Simulation summary

Task: estimate the transition-state theory on optB88-vdW//r2SCAN+rVV10 result for the reaction O-H* + SiMe3(NEt2) → O-SiMe3* + HNEt2 (SiMe3(NEt2) = (diethylamino)trimethylsilane) on amorphous SiO2 film surface with an areal OH density of 4.1/nm² (in-plane cell area 1.45 nm², pressure of the gas 10 Pa) (remark: r2SCAN+rVV10 missed its lab check on sticking probabilities; one patch of a glass that a learned potential made; the adsorbed and transition states count from slightly different forms of the surface; the reference surface relaxed to a lower form; the slab has a lower form).
Answer: log10 of the net rate per site in s⁻¹, ignoring competing reactions (150 °C) 4.3, log10 of the net rate per site in s⁻¹, ignoring competing reactions (250 °C) 3.9, log10 of the net rate per site in s⁻¹, ignoring competing reactions (350 °C) 3.0 and log10 of the net rate per site in s⁻¹, ignoring competing reactions (450 °C) 2.2